Computed values

formula & space group & method & result \\
\hline
Be3Cd2STe4 & Cm & HSE & atomic volume 25.0 Å³/atom \\
InAlTe$_3$ & Cc & r²SCAN+SOC & electron effective mass m* 0.27 m_e \\